Computed values

With r2SCAN, we obtain for a Ga atom (bonded to 4 O; 3.48 Å from the defect) at an O vacancy (charge 0; the missing O was bonded to 2 Ga and 1 Zn; nearest metals Ga at 1.2 Å, Ga at 1.5 Å, Zn at 2.7 Å, Ga at 3.5 Å and Zn at 3.6 Å) in amorphous Ga-Zn oxide (Ga:Zn = 2:1) (remark: such values missed their lab check; a learned potential made the glass; includes a lasting rearrangement of the glass) a gallium-71 quadrupolar coupling C_Q of 11.2 MHz and a quadrupole asymmetry parameter η of 0.24.